Computed values

Formula, System, Method, Remark, Result
β-trisilicon tetranitride, "Zn_{Si} defect, net spin 2 μB at charge 0 and 1 μB at charge -1", HISS, -, mass-weighted displacement ΔQ between charge states 0 and -1 1.24 amu^½ Å; largest atomic displacement between the 0 and -1 charge states 0.10 angstrom
bare W(110), "reaction MoCl5 → MoCl4* + Cl* at a full inhibitor layer of 1,3-dimethylimidazol-2-ylidene (bound by IMe → C5H7N2* + ½ H2; 3.4 per nm²), less one molecule per cell,, 1.48 nm² cell", rev-vdW-DF2//r2SCAN+rVV10, not checked against measurements; an unconfirmed saddle, "apparent activation energy relative to the separated reactants -4.95 eV; ΔE_TS = E_TS(with inhibitor) − E_TS(without inhibitor), best site on each surface 1.19 eV"
the reaction CH2C* → CHC* + H* on Si-terminated HfSi(210) (axes b < c < a), -, rev-vdW-DF2, not checked against measurements, reaction energy for separately adsorbed reactants and products 0.57 eV
surface step SiH3OC(CH3)(CHC(CH3)(O))* → SiH2OC(CH3)(CHC(CH3)(O))* + H* on the Pt(111) surface, -, rev-vdW-DF2, "this method missed its lab check; a lower, chelated state may have been missed; it probably has a faster way to split; the saddle is mainly another motion than the bond's breaking", forward activation barrier from the adsorbed reactant 0.00 eV
zinc-blende aluminium antimonide, N_{i} defect, G₀W₀@r2SCAN + r2SCAN+rVV10 relaxation energies, "a lower state may be missing; spin-orbit coupling matters here, and is left out; not converged with the cell's size; not checked against measurements", (0/+) thermodynamic transition level above the valence band edge 0.20 eV; (-/0) thermodynamic transition level above the valence band edge 0.81 eV
a-HfO2/a-Al2O3 interface with a nearby oxygen vacancy, "4.2 Å into the amorphous Al2O3 from interface 2, at a site bonded to 3 Al", HISS, one site in one model; shallow levels aren't counted; a nearby site is lower; a lower state of another sort isn't counted; a lower structure may be missing, stable charge state at the a-HfO2 VBM 2 e; most stable charge state when E_F lies at the CBM of a-HfO2 0.00 e
silicon (100)-(2×1) with a single hydrogen on each dimer atom, "etch step (*Si)2Si(OH)2 + H2O(g) + H2O(g) → (*Si)Si(OH)3 + *SiH + H2O(g) (H2O breaking the Si-Si back bond, with a second H2O as the proton's relay; once the site has reacted with 1 H2O), 1.18 nm² cell", HSE06-D3(BJ)//r2SCAN+rVV10, r2SCAN+rVV10 missed its lab check on barriers, "activation energy from the adsorbed state 1.47 eV; E_TS relative to the separated reactants 0.46 eV; activation energy of the reverse reaction, measured from the adsorbed products 1.42 eV"
"SiCl3 on Si-precovered (8.8 nm⁻²), Si-terminated C54-TiSi2(111)", 1.36 nm² cell, rev-vdW-DF2, -, d_min(Si_ads-Si_surf) 2.32 angstrom; d(Cl–Si) in the adsorbate 2.06 angstrom
amorphous InGaZnO4 (cooled at 3 K/ps), -, r2SCAN, a learned potential made the glass, fraction of 3-fold coordinated Zn atoms 1 %; fraction of 4-fold coordinated Zn atoms 76 %; fraction of 5-fold coordinated Zn atoms 23 %; fraction of 6-fold coordinated Zn atoms 1 %
"Ca+Hf co-substituted rocksalt GaN (cation-site fractions: 8.33% Ca, 8.33% Hf)", "stress-free, one quasi-random Ga40Ca4Hf4N48 cell", r2SCAN+rVV10, -, effective CN of Ga 5.6; average bond length l_av of Ga 2.114 angstrom; effective CN of Hf 5.9; average bond length l_av of Hf 2.174 angstrom; effective CN of Ca 5.9; average bond length l_av of Ca 2.322 angstrom
α-aluminum(III) oxide, "La_{Al}–Vac_{O} center, charge 0, atom: Al with 5 O at 1.83 to 2.03 Å, 1.9 Å from the defect", PBEsol ΔSCF on r2SCAN geometries, "such values missed their lab check, which had only other elements", ΔE_B(Al 2p) relative to the perfect crystal -0.90 eV
amorphous In-Ga-Zn oxide (In:Ga:Zn = 5:1:3), "O atom (neighbours Ga at 1.90 Å (which has 5 O), Zn at 2.00 Å (4 O), In at 2.22 Å (5 O), In at 2.30 Å (5 O)), defect-free, quenched sample 3, 1 eV broadening, energy scale calibrated to ZnO's measured peak", r2SCAN with half a core hole, such values missed their lab check; a learned potential made the glass, "photon energy at which the O K-edge absorption cross section first reaches 0.25 Mb 532.40 eV; O K-edge XAS intensity-weighted average energy (IWAE, 528–548 eV) 538.45 eV; position of the 1st of 2 absorption peaks at the O K edge 534.4 eV; O K-edge XAS peak position (peak 2 of 2) 538.3 eV"